Computed values

Al5 Ni3 Ru2 [Cmmm, no. 65] | r2SCAN+rVV10 | DOS near EF (about ±0.2 eV) 0.448 states/eV per atom
Cu3Au-type TaIr3, (311) facet, slab thickness = 5.9 Å | MS-PBEl | DOS near EF (about ±0.2 eV) 1.092 states/eV per atom